Simulation summary

Crystal  System  Functional  Remark  Net Bader charge per area of the lower NiAl [e/nm²]  Net Bader charge per area of the W2N [e/nm²]  Net Bader charge per area of the upper NiAl [e/nm²]
CsCl-type NiAl(110) / about 10 Å of melt-quenched W2N / CsCl-type NiAl(110) junction  minimum-energy sample out of 3 small ones, bottom layer first, close-packed directions ∥  r2SCAN  a learned potential made the glass; the film has reacted with the leads  4.7  -7.3  2.6